CuGaS2 [P3m1, trigonal] | DFT-LDA (remark: doubtful: it includes the strain energy of another functional's geometry) | E_form: -0.58 eV per atom
beta-Sn [I4_1/amd, tetragonal], (110)-oriented surface, thickness t = 4.1 Å | DFT (PBE) | average DOS within approximately ±0.2 eV of the Fermi level: 0.560 states/eV per atom